## Cu(111) (clean surface), surface Cu atom (bonded to 9 Cu, and to O of the adsorbate; 0.1 Å above the adsorbate-free surface's top heavy atom) beside intact adsorbed tBuOH, adsorbate coverage of 1.14 per nm²
r2SCAN+rVV10 results
shortest Cu-Cu bond distance: 2.53 angstrom
longest Cu–Cu bond length: 2.56 angstrom
r(Cu_surf–O_ads): 2.16 angstrom